DFT results

Compound; Theory; Mo-C distance in the transition state (breaking bond) [Å]; C-O distance in the transition state (forming bond) [Å]; Magnitude of the transition state's imaginary frequency (rigid slab) [cm-1]; Net Bader charge on the adsorbate in the transition state [e]; Zero-point correction to the forward barrier [eV]
reaction Mo(CH2CHCH2)Cp(CO)2* + O* → Mo(CH2CHCH2)Cp(CO)* + CO2* on Mo(110); rev-vdW-DF2; 4.76; 1.75; 385; -3.23; -0.03